Formula; Space group; Theory; Surface energy [J/m²]
MnCr₂VTe₆(101̄7) surface; No. 148; DFT-r2SCAN; 0.52
Ti₄CrMnInAl(011̄8) surface; No. 160; DFT-r2SCAN; 1.82